Calculated properties

Q: What does r²SCAN+rVV10 give for the neutral v_V defect (site 1 of 3) in O8 Ti1 V3 (Pm) (24-atom cell)?
A: The total spin moment per cell is 1 μ_B and the highest spin moment of any atom is 0.385 μ_B.

Q: What does TM give for Na4 Se4 Sn1(001) (P-421c) (3.6 Å film) (remark: doubtful: it includes the strain energy of another functional's geometry)?
A: The surface formation energy is 0.36 J m⁻².

Q: What does HSE give for the (0001) surface of Sr3CoC3N3 (P63/m) (10.7 Å film)?
A: The valence band maximum below the vacuum level is 2.29 eV.

Task: estimate the DSH result for the neutral Zn_Hg defect in Hg1 S2 Se1 Zn2 (R3m) (24-atom cell).
Answer: calculated maximum gap around the Fermi energy 1.620 eV and calculated gap between the highest occupied and lowest unoccupied levels 1.620 eV

Task: estimate the HSE result for a neutral Si-on-Ge antisite in Ti3Ni3Ge2Si (P-62m) (27-atom cell).
Answer: density of electronic states g(E) within roughly 0.4 eV on either side of the Fermi level 0.412 states/eV per atom

Task: estimate the r²SCAN result for the Cu_Pt defect (site 3 of 4) in Pd1 Pt9 Ti2 (P4/mmm) (1 in 18).
Answer: density of electronic states g(E) within roughly 0.4 eV on either side of the Fermi level 0.671 states/eV per atom

Q: What does r²SCAN+rVV10 give for Ba1 Pd2 Pt1 (C2/m)?
A: The density of electronic states g(E) within roughly 0.4 eV on either side of the Fermi level is 0.573 states/eV per atom.

Task: estimate the GGA-PBEsol result for the neutral V_Mg defect in Cd1 Mg1 Te4 Zn2 (R3m) (32-atom cell).
Answer: calculated maximum gap around the Fermi energy 0.986 eV and calculated gap between the highest occupied and lowest unoccupied levels 0.000 eV